Simulation summary

At the r²SCAN level, cubic Fe₆ZnO₈ (Fm-3m) shows a magnetic moment of 1.47 μ_B/atom.
According to GGA-PBE, L10 IrMn (P4/mmm) has a magnetic moment of 0.00 μ_B/atom.